Compound & Space group & Theory & Result \\
\hline
Pr3Si2 & P4/mbm & r²SCAN & interband part of Im ε(ω) at a photon energy of 3 eV 11; interband part of Im ε(ω) at a photon energy of 5 eV 10 \\
WCo5Pt6 & Cmmm & r²SCAN & per-atom electron population of the occupied W(5d) states 4.9; mean energy of the filled tungsten 5d states measured from the Fermi level -3.87 eV; per-atom electron population of the occupied Co(3d) states 7.6; mean energy of the filled cobalt 3d states measured from the Fermi level -2.67 eV; per-atom electron population of the occupied Pt(5d) states 8.9; mean energy of the filled platinum 5d states measured from the Fermi level -4.12 eV \\
rhombohedral AuIKRb & R3m, rhombohedral & HSE06 & theoretical electronic band gap 3.3 eV \\
tetragonal AuTa2Zn & P4mm, tetragonal & r²SCAN & lightness (L*) 80; CIELAB a* 2; b* coordinate in CIELAB colour space 5; C* 5 \\
orthorhombic gallium oxide & Pbcn, orthorhombic & r²SCAN + spin-orbit coupling & valence-band spin splitting 0.00 meV; linear spin-splitting coefficient for holes 0.00 eV Å; spin splitting of the conduction band 0.00 meV; conduction band spin splitting parameter α_c 0.00 eV Å \\
triclinic O11PbPt4Sr4 & P-1, triclinic & r²SCAN & per-atom electron population of the occupied O(2p) states 5.0; mean energy of the filled oxygen 2p states measured from the valence band edge -3.27 eV \\
AgPu4O12 & C2/m & r²SCAN & magnetisation μ_0M 0.29 T; DOS spin polarization at E_F 100 % \\
monoclinic LaPaRb2Se4 & P2/m, monoclinic & r²SCAN+rVV10 & D(E_F) 0.39 per eV per atom \\
monoclinic Al3Mo & C2/m, monoclinic & r²SCAN & elastic modulus c11 308 GPa; elastic modulus c12 107 GPa; elastic modulus c13 45.4 GPa; elastic modulus c22 251 GPa; elastic modulus c23 89.4 GPa; elastic modulus c33 289 GPa \\
SrCa2Au4 & Immm & r²SCAN & elastic modulus c11 64.2 GPa; elastic modulus c12 43.9 GPa; elastic modulus c13 32.0 GPa; elastic modulus c22 87.0 GPa; elastic modulus c23 56.3 GPa; elastic modulus c33 103 GPa \\
La2Zn15Al2 & R-3m & r²SCAN & absorption cross section per unit volume of a small sphere in water from 400 to 700 nm 8.7 μm²/μm³; absorption cross section per unit volume of a small sphere in water from 700 to 1350 nm 3.0 μm²/μm³ \\
orthorhombic CrMn2Te4 & Imma, orthorhombic & r²SCAN+rVV10 & Fermi-level density of states g(E_F) in the presence of SOC 0.35 per eV per atom \\